Computed values

r2SCAN meta-GGA run on Sc2MoO5 [P-1] finished: max. atomic moment = 0.34 μB, spontaneous magnetization = 0.00 T, magnetic energy difference ΔE = E_other − E_FM (lowest-energy other order) = -5 meV per magnetic atom
r2SCAN meta-GGA run on Sn2Ge [Cc] finished: calculated density = 5.56 g cm⁻³, signed distance to the hull of all other phases (positive above) = 33 meV/atom, energy of cohesion = 3.43 eV atom⁻¹, Fermi-level density of states = 0.01 per eV per atom
r2SCAN meta-GGA run on SnY2SrTe2 [P-3m1, No. 164] finished: atomic volume = 32.5 Å3/atom
r2SCAN meta-GGA run on Ti8TaTlSi2C6 [P-3m1] finished: atomic volume = 12.6 Å3/atom
r2SCAN meta-GGA run on Al2NiTc2Cr4B6 [Cmmm, No. 65] finished: calculated bandgap energy = 0.00 eV
r2SCAN+U+rVV10 run on Ni10O11H2 [P-3m1, No. 164] finished: bulk modulus K = 160 GPa
r2SCAN meta-GGA run on CoV2Hf [P4mm, No. 99] (remark: the magnetic order is undecided) finished: max. atomic moment = 1.45 μB, spontaneous magnetization = 0.08 T, Fermi-level spin polarization magnitude = 24 %, magnetic energy difference ΔE = E_other − E_FM (lowest-energy other order) = -3 meV per magnetic atom
r2SCAN+rVV10 run on SnOS [R-3m, No. 166] finished: calculated density = 5.42 g cm⁻³, signed distance to the hull of all other phases (positive above) = 168 meV/atom, energy of cohesion = 4.20 eV atom⁻¹; vs experiment: SnOS (phase not stated): density 5.31 g/cm³ (experimental, not X-ray)
r2SCAN meta-GGA run on CuNi2C2 [P-3m1, No. 164] (remark: the magnetic order is undecided) finished: net magnetic moment μ = 0.29 μB per atom
r2SCAN meta-GGA run on Ti3BO [Cmcm, No. 63] finished: shear modulus = 126 GPa, Young's modulus (Y) = 308 GPa
r2SCAN+U+rVV10 run on SnTiFeO6 [P-42_1m, No. 113] finished: atomic volume = 10.8 Å3/atom
r2SCAN meta-GGA run on RhCo3Si2 [R-3m, No. 166] finished: atomic volume = 11.8 Å3/atom
r2SCAN meta-GGA run on Ru7SnO16 [Cmmm, No. 65] finished: calculated density = 6.98 g cm⁻³, signed distance to the hull of all other phases (positive above) = 23 meV/atom, energy of cohesion = 5.12 eV atom⁻¹, Fermi-level density of states = 0.35 per eV per atom
r2SCAN meta-GGA run on Sc2AlSi2 [P4/mbm] finished: bulk modulus K = 108 GPa
the learned potential PET-MAD, at its own relaxed structure and not DFT's run on AlY3Sb4 [Pmn2_1, No. 31] finished: volume V after geometry optimisation with a machine-learned force field = 29.92 Å3/atom, MLIP formation energy (MLIP-relaxed structures) = -1.091 eV atom⁻¹, energy relative to competing phases from a machine-learning potential at its own optimized geometries = 28 meV/atom
r2SCAN meta-GGA run on AlTaOs2 [Fm-3m, No. 225] finished: formation energy = -0.65 eV atom⁻¹
r2SCAN meta-GGA run on B20 RuGe [P2_13, No. 198] finished: atomic volume = 14.3 Å3/atom
r2SCAN meta-GGA run on Sr2Zn2TiN4 [P-1] finished: calculated density = 4.97 g cm⁻³, signed distance to the hull of all other phases (positive above) = 63 meV/atom, energy of cohesion = 4.27 eV atom⁻¹
r2SCAN meta-GGA run on (116)-oriented GaIr2OsMn4 surface [I-4m2, No. 119] (remark: perhaps lowered by a distortion) finished: surface energy γ = 1.97 J/m²
r2SCAN meta-GGA run on ScSbO4 [Cmmm, No. 65] finished: r2SCAN electronic dielectric constant = 4.14
r2SCAN meta-GGA run on SnScO2 [R-3m, No. 166] finished: formation energy = -2.64 eV atom⁻¹
r2SCAN+rVV10 run on NaCdBi [Pnma], (201) surface finished: work function = 3.50 eV
r2SCAN+U run on Sc2MgSiO6 [Pbcm, No. 57], spin polarization neglected finished: calculated density = 3.62 g cm⁻³
r2SCAN meta-GGA run on AgPt3Ti2 [P4/mmm, No. 123] finished: calculated density = 14.02 g cm⁻³, signed distance to the hull of all other phases (positive above) = 59 meV/atom, energy of cohesion = 5.67 eV atom⁻¹, Fermi-level density of states = 0.47 per eV per atom
r2SCAN+rVV10 run on MgNiGe3As4 [P3m1] finished: atomic volume = 21.2 Å3/atom
r2SCAN+rVV10 run on CdMn4Se5 [Cmcm] finished: atomic volume = 20.3 Å3/atom
r2SCAN meta-GGA run on Fe2Y2O5F2 [I4_1/amd, No. 141] finished: calculated density = 5.17 g cm⁻³, signed distance to the hull of all other phases (positive above) = 177 meV/atom, energy of cohesion = 5.94 eV atom⁻¹
r2SCAN meta-GGA run on VCoRuSi [F-43m] finished: max. atomic moment = 1.50 μB, spontaneous magnetization = 0.48 T, Fermi-level spin polarization magnitude = 99 %, magnetic energy difference ΔE = E_other − E_FM (lowest-energy other order) = 39 meV per magnetic atom
LDA+U run on nickel germanate [Fd-3m, No. 227] finished: spin-spiral rotation angle per unit length (generalized Bloch theorem) = 367 ° per nm
r2SCAN meta-GGA run on Sr4CaFe5O15 [P4/m] finished: formation energy = -2.27 eV atom⁻¹
DFT (PBEsol) run on (10-13)-oriented Fe8Nb3Zr surface [P3m1, No. 156] finished: surface energy γ = 3.03 J/m²
r2SCAN meta-GGA run on Cu4IrO4 [I4/m] finished: formation energy = -0.41 eV atom⁻¹